Simulation summary

Compound, Space group, System, Method, Remark, Result, measured
RbCaSb(100) surface, No. 129, 13.3 Å thick film, LDA, -, electron affinity 2.18 eV, -
KYO2(11-20) surface, No. 194, 8.6 Å thick film, N12-SX, -, calculated smallest direct gap 2.626 eV, -
In6GaSn2, C2/m, -, r²SCAN, -, formation energy 0.07 eV per atom, -
Cu2HgSnSSe3, No. 8, "Ga replacing Sn, substituted fraction x = 1/4", HSE, -, calculated widest gap near the Fermi level 0.568 eV; calculated gap between filled and empty levels 0.000 eV, -
Sc3Zn4Al2(110) surface, No. 12, 7.7 Å thick film, LDA, -, density of states within about 0.2 eV of the Fermi level 0.891 states/eV per atom, -
Ca6ZrSe8, No. 225, "neutral H at an interstitial site, 30-atom cell, chemical potentials of the pure elements", LDA, doubtful: it includes the strain energy of another functional's geometry, formation energy 1.28 eV, -
"Pb3O4 (lead(II,IV) oxide)", No. 55, "Sc replacing Pb (site 2 of 2), substituted fraction x = 1/12", PET-OMat-S (machine-learned potential), -, substitution energy -4.55 eV, -
Ca2Zn3Ga4Si, No. 115, -, r²SCAN, -, lattice constant a 4.110 Å; lattice constant c 11.00 Å, -
Ag12GaSn3, No. 123, "neutral Ag-on-Sn antisite defect (site 1 of 2), periodic cell with 32 atoms", r²SCAN+SOC, -, density of states within about 0.4 eV of the Fermi level 0.298 states/eV per atom, -
Si11C, No. 115, -, SCAN, -, density of states within about 0.4 eV of the Fermi level 0.044 states/eV per atom, -
W4MoS6Te4, No. 8, -, rVV10, -, calculated smallest direct gap 1.187 eV, -
MnGaGe, No. 129, -, TASK, -, density of states within about 0.4 eV of the Fermi level 0.383 states/eV per atom; spin polarisation near the Fermi level -23.09 %; largest spin moment on one atom 3.240 μB, "ordered moment 1.66 μB (Cu2Sb type, for Mn, M(I) site)"
NbW5Mo4, No. 123, -, r²SCAN, -, lattice constant a 3.170 Å; lattice constant c 15.89 Å; density 14.51 g/cm³; mean distance to the nearest neighbour 2.740 Å; shortest distance between two atoms 2.732 Å, -
MgZnHfO4, Cm, -, r²SCAN, -, electron effective mass 0.42 electron masses, -
Ni3Sn(0001) surface, No. 194, 4.2 Å thick film, r²SCAN, -, density of states within about 0.2 eV of the Fermi level 1.560 states/eV per atom, -
FeIr4Zn, -, "(110) film, about 8 Å thick", GGA-PBEsol, not the ground state, lattice constant a 3.811 Å; lattice constant b 11.12 Å; mean distance to the nearest neighbour 2.568 Å; height between the outermost atoms 6.090 Å, -
Bi3PS3, P21/m, "(010) surface, 8.1 Å film", PET-OMat-S (machine-learned potential), -, surface energy 0.26 J/m², -
corundum-type vanadium(III) oxide, -, "N replacing O, substituted fraction x = 1/24", HSE, doubtful: it includes the strain energy of another functional's geometry, substitution energy 3.71 eV, -
Rb2LiCdF6, No. 225, "neutral Rb self-interstitial, 40-atom cell, chemical potentials of the pure elements", GGA-PBEsol, -, formation energy -1.60 eV, -
Al3GaGe4O14, No. 1, -, GGA-PBEsol, -, volume 11.7 Å³ per atom, -
MgBiS2Br, C2/m, "(100) surface, 6.3 Å film", HSE, -, calculated smallest direct gap 2.117 eV, -
A15 V3Si, Pm-3n, "Pb substituting for Si, 12.5% Pb", HSEsol, -, density of states within about 0.4 eV of the Fermi level 0.689 states/eV per atom, -
HfZr2TiTe8, No. 10, "ultrathin sheet, 1-layer-thick film", rev-vdW-DF2, doubtful: it includes the strain energy of another functional's geometry, formation energy -0.72 eV per atom, -
TaSn2(0001) surface, No. 181, 9.8 Å thick film, r²SCAN-L, -, density of states within about 0.2 eV of the Fermi level 0.983 states/eV per atom, -
Sr3Ti2SnO9, No. 164, "Hf replacing Ti, substituted fraction x = 1/4", r²SCAN, -, lattice constant a 5.645 Å; lattice constant c 6.925 Å; mean distance from the doped site to its 6 nearest neighbours 2.045 Å; change in volume per atom 2.686 %, -
V3WAl2C2, No. 156, "neutral W monovacancy, 32-atom cell, chemical potentials of the pure elements", LDA, doubtful: it includes the strain energy of another functional's geometry, formation energy 2.41 eV, -
LiTiFePt(110) surface, No. 216, 4.2 Å thick film, LDA, doubtful, magnetic moment 0.33 μB per atom, -
InAl2N3, No. 9, -, HSE, -, calculated widest gap near the Fermi level 3.233 eV; calculated gap between filled and empty levels 3.233 eV, -
Pt2B(010) surface, No. 70, 6.4 Å thick film, r²SCAN, -, mean distance to the nearest neighbour 2.123 Å; distance between the film's outermost nuclei 4.684 Å; shortest distance between two atoms 2.070 Å, -
YZrCo2, P4/mmm, "(110) surface, 9.0 Å film", GGA-PBEsol, -, work function 3.62 eV, -
AgCu2Cl4, No. 111, "neutral Ag monovacancy, periodic cell with 28 atoms", HSE, -, density of states within about 0.4 eV of the Fermi level 0.184 states/eV per atom; spin polarisation near the Fermi level -99.95 %; net spin moment of the cell 5 μB; largest spin moment on one atom 0.460 μB, -
ScTiIrCo, No. 216, "Hf replacing Ti, substituted fraction x = 1/8", PBEsol+DMFT, -, largest lasting moment of a d shell in the paramagnet 0.634 μB; largest instantaneous moment of a d shell 1.595 μB, -